Simulation summary

At the r2SCAN+rVV10 level, C₂₄H₃₂FeN₂O₁₀ (P-1) shows a ΔHf of -0.41 eV atom⁻¹.
At the r2SCAN + SOC level, Sr2GaSbO6 (I4/m) shows a VB spin splitting of 0.00 meV, a valence-band spin-splitting constant of 0.00 eV Å, a magnitude of the conduction-band spin splitting of 0.00 meV and a CB spin-splitting coefficient α of 0.00 eV Å.
At the r2SCAN level, RhPdZn₆ (P4/mmm) shows a volume-specific absorption cross-section σ_abs/V of a small sphere in H₂O (400–700 nm) of 26 μm²/μm³ and a volume-specific absorption cross-section σ_abs/V of a small sphere in H₂O (700–1350 nm) of 2.5 μm²/μm³.
At the r2SCAN+rVV10 level, CdIn4As4Se (R3m) shows a basal-plane hole effective mass of 0.42 mₑ and a mh* (∥ c) of 7.7 mₑ.
At the r2SCAN shifted to the HSE06 gap level, SrGd₂F₈ (C2/m) shows a long-wavelength refractive index of 1.53, an ion-clamped dielectric constant of 2.33, an index of refraction at 589 nm of 1.53, a long-wavelength birefringence of 0.026, a birefringence Δn at 589 nm of 0.027 and an Abbe number of 120.
According to r2SCAN+rVV10, CuCrTe₄ (C2/m) has an unsigned quadrupole coupling constant (QCC) of Cr of 5.18 MHz and a highest ν_NQR(Cr) of 2.60 MHz.
According to r2SCAN+rVV10, CaSn5Cl12 (C2/m) has a Sn 5s orbital occupancy per atom of 2.0, a centroid of the occupied Sn 5s PDOS (E_VBM = 0) of -4.59 eV, a Sn 5p orbital occupancy per atom of 1.3, a Cl 3p orbital occupancy per atom of 5.5 and a centroid of the occupied Cl 3p PDOS (E_VBM = 0) of -2.70 eV.
At the r2SCAN+U level, TlHg₂UF₆ (Fm-3m) shows an average Tl Bader charge of 0.92 e, an average Hg Bader charge of 0.07 e, an average U Bader charge of 3.15 e and an average F Bader charge of -0.70 e.
According to r2SCAN, NbWPt14 (P4/mmm) has a volume-specific absorption cross-section σ_abs/V of a small sphere in H₂O (400–700 nm) of 9.5 μm²/μm³ and a volume-specific absorption cross-section σ_abs/V of a small sphere in H₂O (700–1350 nm) of 2.2 μm²/μm³.
According to r2SCAN, Ni₅RhZn₆ (Cmmm) has a distance between the nearest nickel and zinc atoms of 2.45 Å and a distance between the nearest rhodium and zinc atoms of 2.52 Å.
According to r2SCAN, FePdCu (P2₁/m) has a ρλ figure of merit along the worst transport axis of 13.9 ×10⁻¹⁶ Ω m² and a transport spin polarisation of 72 %.
According to r2SCAN+rVV10, Y₄N₃ (R-3m) has an Y-4d N(EF) per eV per Y atom of 0.36 and a N-2p N(EF) per eV per N atom of 0.025.
At the r2SCAN level, Ni₅Rh₄Zn (C2/m) shows a DOS(EF) of 1.03 per eV per atom.
At the r2SCAN+U+rVV10 level, LiTlMoBr₆ (P-3) shows a cell volume per atom of 29.1 A^3/atom.
At the r2SCAN+rVV10 level, Tl₂CeNpSe₄ (P2/m) shows a conduction-band effective mass of 9.80 mₑ.
At the r2SCAN level, Cs3(HSeO4)(SeO4) (P21/m) shows an electron DOS effective mass of 0.61 mₑ, an effective density of states in the conduction band at 300 K of 1.2e+19 cm^-3, an energy difference between the first and second conduction bands of 0.61 eV, a mdh* of 32 mₑ, an effective valence band density of states (300 K) of 4.6e+21 cm^-3 and an energy separation between the two highest valence bands of 0.00 eV.
At the r2SCAN level, Zr6MoRh5 (Cmmm) shows a distance between the nearest zirconium and molybdenum atoms of 2.84 Å and a distance between the nearest zirconium and rhodium atoms of 2.84 Å.
According to r2SCAN, In₃Ga₄Sn (Pmmn) has a cell volume per atom of 23.0 A^3/atom.
At the r2SCAN level, LaYAgAl (F-43m) shows an Im ε_inter at ħω = 3 eV of 12 and an Im ε_inter at ħω = 5 eV of 7.8.
At the r2SCAN level, CePaS₄ (I4₁/amd) shows a zz component of the S electric-field-gradient tensor in its principal axis system of 1.89 ×10²¹ V/m², a S quadrupolar asymmetry parameter ηQ of 0.89, an unsigned quadrupole coupling constant (QCC) of S of 3.17 MHz and a highest ν_NQR(S) of 1.78 MHz.
According to r2SCAN+rVV10, Ba₃SbAs (P2₁/c) has a bulk modulus B0 of 28 GPa.
According to r2SCAN, Sc₄IrAl₃ (Pmmm) has a density of states at the Fermi level with spin-orbit coupling of 0.28 per eV per atom and an atomization energy per atom with SOC of 4.79 eV atom⁻¹.
According to r2SCAN, MgSnMoO₆ (P4₂nm) has a calculated Eg (direct) of 1.51 eV and a calculated band gap with SOC of 1.51 eV.
According to r2SCAN+rVV10 shifted to the HSE06 gap, InGaS₃ (Cmc2₁) has a photon energy hν at the 1 per micron onset of direct absorption of 2.98 eV, a calculated absorption edge offset above Eg of 0.21 eV, a photon energy hν at the 10 per micron onset of direct absorption of 3.73 eV, a direct contribution to the absorption coefficient at 589 nm of 0.00 per μm and a η_max of an ideal 0.5 μm thick solar cell (direct transitions only) of 4.4 %.